Calculated properties

crystal  symmetry  case  functional  result
La-Ir-Pd-Al compound La2Ir3PdAl4  P-4m2  -  TM  N(E) within ~0.4 eV of E_F 0.646 states/eV per atom
strontium copper silicide (Sr2CuSi)  R3m  neutral vacant Sr site (VSr) (site 2 of 2), simulation box of 28 atoms  DFT-r2SCAN  N(E) within ~0.4 eV of E_F 0.606 states/eV per atom
Ti-Co-Sn compound TiCoSn  P63/mmc  neutral vacant Co site (VCo), simulation box of 36 atoms  AM05  N(E) within ~0.4 eV of E_F 0.919 states/eV per atom
scandium vanadium boride (ScV2B6)  P6/mmm  neutral vacant vanadium site (Va(V)), simulation box of 27 atoms  DFT (LDA)  N(E) within ~0.4 eV of E_F 0.241 states/eV per atom
AsGa4PSb2  P-1  -  DFT-HSE06  N(E) within ~0.4 eV of E_F 0.353 states/eV per atom
Hf4Zr2TiN7  R3m  -  DFT-PBEsol  N(E) within ~0.4 eV of E_F 0.330 states/eV per atom; G_H 164.2 GPa; Hill Young's modulus E_H 411.2 GPa; elastic stiffness c11 481.2 GPa; elastic stiffness c12 156.5 GPa; elastic stiffness c13 193.2 GPa
Nb-W-Ru-Co compound NbWRuCo5  Pmm2  neutral W on the Nb site (WNb), simulation box of 32 atoms  DFT-r2SCAN  N(E) within ~0.4 eV of E_F 0.783 states/eV per atom
barium silicide (Ba2Si3)  Cmcm  -  DFT (LDA)  N(E) within ~0.4 eV of E_F 0.494 states/eV per atom
silver sulfide (AgS2)  Fmmm  Cu-on-Ag substitution (CuAg), 1 out of 10  r²SCAN+D3(BJ)  N(E) within ~0.4 eV of E_F 0.146 states/eV per atom
lead hafnium ruthenium oxide (Pb2HfRuO6)  I4/m  neutral vacant Pb site (VPb), simulation box of 30 atoms  r²SCAN+rVV10  N(E) within ~0.4 eV of E_F 0.164 states/eV per atom; spin polarisation in the vicinity of the Fermi level -97.50 %; total spin moment per cell 8 μ_B; largest on-site spin moment 1.591 μ_B
TiCu2Sb  P4/mmm  -  r²SCAN+D3(BJ)  N(E) within ~0.4 eV of E_F 0.442 states/eV per atom
iron aluminum boride (Fe6Al2B)  P-62m  neutral Al on the Fe site (AlFe) (14-fold site), simulation box of 27 atoms  r²SCAN+rVV10  N(E) within ~0.4 eV of E_F 0.485 states/eV per atom; spin polarisation in the vicinity of the Fermi level -56.87 %; total spin moment per cell 40.02 μ_B; largest on-site spin moment 2.642 μ_B
Mo-Pt compound MoPt4  I4/mmm  Ag-on-Pt substitution (AgPt) (next to 12 Pt), 12.5% Ag substitution  vdW-DF-cx  N(E) within ~0.4 eV of E_F 0.836 states/eV per atom
gold copper silicide (AuCuSi2)  P2/m  neutral Si on the Au site (SiAu), simulation box of 32 atoms  vdW-DF2  N(E) within ~0.4 eV of E_F 0.236 states/eV per atom
La5Rh2Au  Fmmm  -  DFT-HSE06  N(E) within ~0.4 eV of E_F 0.891 states/eV per atom
Sc-Co-Cu compound Sc3CoCu2  Cmmm  W-on-Sc substitution (WSc) (8-fold site), 16.7% W substitution  AM05  N(E) within ~0.4 eV of E_F 0.833 states/eV per atom; total spin moment per cell 0.000 μ_B; largest on-site spin moment 0.000 μ_B